DFT results

GGA-PBEsol gives Ni7AgAu4In4 (P-43m, No. 215) (remark: doubtful) an index of refraction at 589 nm of 2.386 and an index of refraction at 193 nm of 1.445. r²SCAN predicts that MgCd7Si4 (P-43m) (remark: doubtful) has an index of refraction at 589 nm of 4.330, an extinction coefficient κ (λ = 589 nm) of 3.369 and an index of refraction at 193 nm of 0.524. r²SCAN gives Ag2HgSiSe2Te2 (Aem2, No. 39) (remark: doubtful: two programs disagree under PBEsol) an index of refraction at 589 nm of 3.342. GGA-PBEsol gives Sc4Ni3PtCu4Sn4 (P-43m, No. 215) (remark: doubtful) an index of refraction at 589 nm of 2.972. r2SCAN+D3(BJ) gives SiSbS3 (R-3, No. 148) (remark: doubtful) an index of refraction at 589 nm of 3.897. r2SCAN+D4 predicts that CaSb (P63/mmc, No. 194) (remark: doubtful) has an index of refraction at 589 nm of 2.244 and an extinction coefficient κ (λ = 589 nm) of 0.774. r²SCAN predicts that Ti3Fe2Cu (P4/mmm, No. 123) (remark: doubtful: two programs disagree under PBEsol) has an index of refraction at 589 nm of 4.141 and an extinction coefficient κ (λ = 193 nm) of 2.309. r2SCAN+rVV10 predicts that Se2O (C2, No. 5) (remark: doubtful) has an index of refraction at 589 nm of 4.128. Measurements on AgGaS2 (chalcopyrite, I-42d) find a refractive index of 2.4 (mid-infrared). GGA-PBEsol predicts that AgGaS2 (I4/mcm) (remark: doubtful) has an index of refraction at 589 nm of 3.459 and an extinction coefficient κ (λ = 589 nm) of 0.138. r²SCAN gives YCu4AlGa (I-4m2, No. 119) (remark: doubtful) an index of refraction at 589 nm of 3.301 and an extinction coefficient κ (λ = 589 nm) of 3.097. GGA-PBEsol predicts that Cd2Si (Fm-3m, No. 225) (remark: doubtful) has an index of refraction at 589 nm of 4.522 and an index of refraction at 193 nm of 0.436. GGA-PBEsol gives Ca6SbP5 (P31m, No. 157) (remark: doubtful) an index of refraction at 589 nm of 3.178 and an extinction coefficient κ (λ = 589 nm) of 2.208. GGA-PBEsol gives SrRuO3 (Imma, No. 74) an index of refraction at 589 nm of 1.830, an index of refraction at 193 nm of 1.897 and an extinction coefficient κ (λ = 193 nm) of 1.170. GGA-PBEsol predicts that Sr2GeAs2 (P21/c, No. 14) (remark: doubtful) has an index of refraction at 589 nm of 3.843. SCAN+rVV10 gives IrSn2Pb2 (Pnc2) (remark: doubtful) an index of refraction at 589 nm of 3.249 and an extinction coefficient κ (λ = 589 nm) of 3.771. rSCAN predicts that MoSiGe (P3212) (remark: doubtful) has an index of refraction at 589 nm of 4.845 and an extinction coefficient κ (λ = 589 nm) of 2.647.